(100)-oriented Ba2OP2Sr2 surface (space group I4/mmm), 7.2 Å film; DFT (r2SCAN); γ_surf 0.91 J m⁻²
ZrTiO4 (space group P21), (001) surface, 5.1 Å film; DFT-PBEsol; γ_surf 2.31 J m⁻²
(100)-oriented GaMnNiPd surface (space group I-4m2), 9.5 Å film; DFT (r2SCAN); γ_surf 1.66 J m⁻²
(001)-oriented AuZn surface (space group P213), 5.0 Å film; hybrid DFT (HSE06) (remark: doubtful: it includes the strain energy of another functional's geometry); γ_surf 0.79 J m⁻²
(110)-oriented GaPd2Y surface (space group Pnma), 7.6 Å film; PET-OMAD-S (machine-learned potential); γ_surf 1.29 J m⁻²
(10-11)-oriented Ga2Ir2Ta2Zr surface (space group R-3m), 3.7 Å film; DFT (LDA) (remark: doubtful: it includes the strain energy of another functional's geometry); γ_surf 2.55 J m⁻²
(11-20)-oriented Ca2Ga2LaZn2 surface (space group R-3m), 4.4 Å film; hybrid DFT (HSE06) (remark: doubtful: it includes the strain energy of another functional's geometry); γ_surf 0.91 J m⁻²
In2AlF6 (space group C2/m), (010) surface, 7.2 Å film; SG4 (remark: doubtful: it includes the strain energy of another functional's geometry); γ_surf 0.16 J m⁻²
Ti3Cu2Ga (space group P4/mmm), (101) surface, 10.8 Å film; DFT (r2SCAN); γ_surf 2.17 J m⁻²
(101)-oriented Ga4Mn2Sc surface (space group I4/mmm), 11.9 Å film; DFT-PBEsol; γ_surf 1.46 J m⁻²
(110)-oriented AlCuNiTi surface (space group F-43m), 8.3 Å film; EAM (force field); γ_surf 1.38 J m⁻²
(100)-oriented C2Mg surface (space group P42/mnm), 15.7 Å film; PET-OMAD-S (machine-learned potential); γ_surf 1.16 J m⁻²